DFT results

LaCrO4 [P21/c] by r2SCAN+U -> density ρ 5.14 g/cm3, energy relative to competing phases -1 meV atom⁻¹
wurtzite-derived ZnSiN2, temperature: 300, grain: 20 by DFT-r2SCAN -> largest eigenvalue of κ_lat (r2SCAN, phonon BTE, T = 300 K) 62.85 W m-1 K-1, κL (avg., isotopically pure, 300 K, r2SCAN-BTE) 59.21 W m-1 K-1, 4-phonon to total scattering rate ratio for heat-carrying modes (phonon BTE, r2SCAN, 300 K) 3.8 %, mean free path above which phonons carry half of the heat at 300 K (Boltzmann transport, r²SCAN) 755.2 nm, lattice thermal conductivity along the a axis at 300 K from the Boltzmann transport equation with r2SCAN 52.38 W m-1 K-1, lattice thermal conductivity along the b axis at 300 K (BTE, r2SCAN) 56.57 W m-1 K-1
CrIr2V3O12 (chromium iridium vanadium oxide) [Cmm2] by r2SCAN+U -> theoretical E_gap 0.0 eV
LiMoO2 (lithium molybdenum oxide) [P-1], temperature: 900, bands: hse06, carriers: electrons, doping: 19 by AMSET without the carriers' screening of phonons (r2SCAN's bands fitted to HSE06's, with spin-orbit coupling) -> thermoelectric power from AMSET for 10¹⁹ electrons/cm³ at 900 K -582 μV/K, AMSET-calculated power factor (PF) at 900 K, maximised over electron concentration 13.6 μW/(cm K²), AMSET power factor at 900 K and optimal electron doping along the most favourable axis 30.7 μW/(cm K²), n-type power factor anisotropy at 900 K (AMSET, best-axis peak over worst-axis value at the same doping) 100.3, maximum n-type thermoelectric figure of merit at 900 K for an assumed κL 0.89
YHS [P6_3/mmc] by r2SCANh -> formation energy from the elements -1.8 eV atom⁻¹
InNbO3 (indium niobium oxide) [Pm-3m] by DFT-r2SCAN -> cell volume per atom 13 A^3/atom
Y2Bi2O7 (yttrium bismuth oxide) [P2_1] by strained cells' stresses (r2SCAN) -> AMSET input longitudinal modulus 176 GPa
HfTa2O6 [P42/mnm] by DFT-r2SCAN -> cell volume per atom 12 A^3/atom
Cd2HgSeS2 [Cmc2_1] by r2SCAN+rVV10 -> cell volume per atom 26 A^3/atom
AlNbO3 (aluminum niobium oxide) [P-6m2], (10-13)-oriented surface by DFT-r2SCAN (remark: may be polar) -> γ_surf 2.2 J/m^2
Mo2Ga3BiLu2O12 [I4_1/acd], temperature: 300 by Boltzmann equation in r2SCAN+U -> mean relative phonon linewidth at 300 K (r2SCAN+U) 2.4 %, off-diagonal share of the phonon thermal conductivity at 300 K in an r2SCAN+U BTE calculation 21.78 %
RhAuPtCaO6 [P2/m] by DFT-r2SCAN -> shear modulus μ 64 GPa, Young modulus 172 GPa